Computed values

monoclinic Hf4NbVC6 (C2/m) / DFT-HSE06 (remark: without LO-TO splitting) / ω_max(Γ) 737 cm-1